Task: estimate the DFT (LDA) result for As2S5 in Fdd2.
Answer: S-wave velocity of the polycrystalline material 1.675 km s⁻¹ and Θ_D (elastic) 191.4 K

Task: estimate the DFT-HSE06 result for InAlO3 in Pmn2_1.
Answer: volume per atom 16.7 Å3/atom